Simulation summary

Crystal; Case; Functional; Remark; out-of-plane E-field in the film (negative if depolarizing) [MV/cm]
a shorted capacitor of polar (Pca21) Hf0.5Zr0.5O2 (001) between Mo(110) electrodes; 8 cation planes thick, ordered alloy, bcc Mo strained to fit the film, abrupt single-domain model, polarization counted from cubic fluorite, with Y in place of all the outermost cations and 1/2 O removed for each outermost cation at its top interface, polarized away from the top interface; PBEsol on r2SCAN+rVV10 geometries; not checked against measurements; -8.9
a shorted capacitor of polar (Pca21) Hf0.5Zr0.5O2 (111) between Ru(0001) electrodes; 8 cation planes thick, ordered alloy, hcp Ru strained to fit the film, abrupt single-domain model, polarization counted from cubic fluorite; LDA on r2SCAN+rVV10 geometries; not checked against measurements; 1.0
zero-bias MIM junction of FE Hf₀.₅Zr₀.₅O₂(001) (Pca2_1) with W(110) on both sides; film thickness 8 cation layers, ordered cations, bcc W constrained to the film's in-plane lattice, abrupt junctions, one domain, P vs. cubic fluorite, top interface fully Y-substituted in its last cation plane and deficient by 1/2 O per cation of that plane, P towards the substituted interface; TASK on r2SCAN+rVV10 geometries; not checked against measurements; -2.8